Calculated properties

MACE-MPA-0+D3(BJ) (machine-learned potential) predicts that lutetium gallium oxide (Lu3GaO6) [No. 146] has a lowest zone-center optical phonon frequency (negative if imaginary) of 116.6 cm-1.
PET-MAD-S 1.6 (machine-learned potential) gives Ge3C [No. 164] a lowest zone-center optical phonon frequency (negative if imaginary) of 50.56 cm-1.
Experimentally, GaN (P63mc) has an electronic permittivity of 5.35 (hexagonal, 298 K) and a refractive index of 2.29 (wurtzite, at 1240 nm). PBE predicts that wurtzite gallium nitride has a lowest zone-center optical phonon frequency (negative if imaginary) of 136.4 cm-1, an average electronic part of the relative permittivity of 6.033 and an orientationally averaged refractive index in the long-wavelength limit of 2.456.
LDA predicts that HgZnSeTe [No. 160] has a lowest zone-center optical phonon frequency (negative if imaginary) of 23.90 cm-1.